First-principles data

When La2Sn3SiSb2 (Fmmm) is calculated with r²SCAN (remark: doubtful: the cell and its end members may not have kept one structure), the energy of mixing from LaSn2Sb and LaSi2Sb in the P4/mmm structure is 21.88 meV/atom.